Crystal  Case  Method  Remark  Mean lattice strain Δa/a on cell relaxation [%]  c-axis lattice strain upon cell relaxation [%]  Stress-free strain perpendicular to c [%]  Relative change in lattice parameter per unit dopant concentration [Å^3]  Calculated band gap change due to dopant-induced lattice strain alone [eV]
GaAlAs2 (P-4m2) with Se on 3.12% of the As sites (6.8×10²⁰ cm⁻³)  ordered alloy, periodic array of neutral dopants, at the undoped r2SCAN lattice  r2SCAN  not checked against measurements; rough, as the carriers share unlike valleys  0.132  0.159  0.119  1.93  -0.013